{"compound": "AlAs8Ga4In3", "space_group": "P3m1", "method": "DFT (r2SCAN)", "remark": "doubtful: it includes the strain energy of another functional's geometry", "heat of formation [eV per atom]": -0.41}
{"compound": "Te(0001) surface", "space_group": "P3121", "system": "11.9-Å-thick slab", "method": "DFT (PBEsol)", "remark": "doubtful", "E_vac − E_VBM [eV]": 5.28, "measured": "Te (P3121): ionisation energy = 4.9 eV (sum of gap and electron affinity)"}
{"compound": "Al2Th3", "space_group": "P4/mbm", "system": "Y-on-Th substitution (14-fold site), 1 out of 18", "method": "r²SCAN+SOC", "remark": "doubtful: it includes the strain energy of another functional's geometry", "substitutional energy [eV]": -0.41}
{"compound": "YRh2", "space_group": "Fd-3m", "system": "neutral B interstitial, 24-atom cell, Rh-rich", "method": "DFT (PBEsol)", "formation enthalpy [eV]": 1.35}
{"compound": "NbO10SbTaV", "space_group": "Pm", "method": "SCAN", "remark": "doubtful: it includes the strain energy of another functional's geometry", "Ta2NbVO10–Sb2NbVO10 mixing energy (Pm endmembers as reference) [meV atom⁻¹]": 1.888}
{"compound": "AuNi2TiZn2(110) surface", "space_group": "P4mm", "system": "4.2-Å-thick slab", "method": "DFT (PBE)", "specific surface energy [J/m2]": 1.27}
{"compound": "Pt2Si3(0001) surface", "space_group": "P63/mmc", "system": "6.0-Å-thick slab", "method": "rev-vdW-DF2", "remark": "doubtful", "density of states N(E) averaged over approximately EF ± 0.2 eV [states/eV per atom]": 0.375}
{"compound": "Ag3CaLi2", "space_group": "P-3m1", "method": "DFT (r2SCAN)", "remark": "doubtful: the cell and its end members may not have kept one structure", "LiAg–CaAg mixing energy (Pm-3m endmembers as reference) [meV atom⁻¹]": 21}
{"compound": "AlN3Sc2", "space_group": "C2/m", "method": "DFT (PBEsol)", "orientationally averaged effective hole mass (harmonic average) [m0]": 0.306}
{"compound": "In4S2SeTe", "space_group": "Cm", "method": "PBE+D3(BJ)", "calculated bandgap energy [eV]": 0.51}
{"compound": "Hf3S16TaZr4", "space_group": "P3m1", "method": "PBE+D3(BJ)", "heat of formation [eV per atom]": -1.59}
{"compound": "CuF6Sn", "space_group": "P-1", "system": "Pb-on-Sn substitution, 1 out of 4", "method": "DFT (r2SCAN)", "total magnetization of the cell [μB]": 4, "largest single-site spin moment (m_max) [μB]": 0.842}